DFT results

At the PBE level, AlSc₃O₆ [R3̄] shows a formation energy from the elements of -3.41 eV per atom.
At the r²SCAN level, AlSc₃O₃N₂ [P3m1] shows a formation energy from the elements of -2.93 eV per atom.
At the r²SCAN level, Mn₃Ge₂ [C2/m] shows a formation energy from the elements of 0.02 eV per atom.
According to r²SCAN, Ga₂IrNi₄Li₃ [R3̄m] has a formation energy from the elements of -0.24 eV per atom.
At the r²SCAN level, IrVSb [F4̄3m] shows a formation energy from the elements of -0.43 eV per atom.
Experimentally, Ni3S2 (R32) has a formation enthalpy of -210 kJ/mol, or -0.43 eV/atom. At the r²SCAN level, Ni₃S₂ [P2₁3] shows a formation energy from the elements of -0.30 eV per atom.
According to r²SCAN, TaRb₃Te₄ [I4̄3m] has a formation energy from the elements of -0.97 eV per atom.
According to r²SCAN, Re₆Mn₅Sr₆O₃₂ [R3̄] has a formation energy from the elements of -2.25 eV per atom.
According to r²SCAN, Cs3Au3Sb2 [I-43m] has a formation energy from the elements of -0.40 eV per atom.
At the r²SCAN level, MoSeI [F4̄3m] shows a formation energy from the elements of -0.59 eV per atom.
At the PBE level, ZrGeTe [P4/nmm] shows a formation energy from the elements of -0.80 eV per atom.
At the r2SCAN+U level, Ba2TiReO6 [Pmma] shows a formation energy from the elements of -2.91 eV per atom.
At the r²SCAN level, SrB2O4 [I-4] shows a formation energy from the elements of -2.79 eV per atom.
At the r2SCAN+rVV10 level, GdCo(NH2)6 [R-3] shows a formation energy from the elements of -0.43 eV per atom.
At the PBE level, MoBaKF₆ [Cmcm] shows a formation energy from the elements of -2.87 eV per atom.
At the r²SCAN level, MoAg₄O₅ [I4̄] shows a formation energy from the elements of -0.93 eV per atom.
As measured, TlCl (cubic, Pm-3m) has a formation enthalpy of -204 kJ/mol, or -1.06 eV/atom (298 K). According to r2SCAN+rVV10, B1 TlCl has a formation energy from the elements of -1.18 eV per atom.
According to r²SCAN, CoCr₂B₂ [Immm] has a formation energy from the elements of -0.27 eV per atom.
At the PBE level, Be₇Se₂Br₁₀ [C222] shows a formation energy from the elements of -0.93 eV per atom.
At the r2SCAN+rVV10 level, VLiCl₂F₄ [I4/mmm] shows a formation energy from the elements of -2.51 eV per atom.
According to r²SCAN, gamma′-Ni₂Fe₂N has a formation energy from the elements of -0.06 eV per atom.
According to PBE, Al₃Li₇SiAs [R3m] has a formation energy from the elements of -0.35 eV per atom.
At the r2SCAN+U level, Fe₃La₄O₁₂ [R3̄] shows a formation energy from the elements of -2.70 eV per atom.
According to r²SCAN, Th9Ni2As9 [I4/mmm] has a formation energy from the elements of -1.39 eV per atom.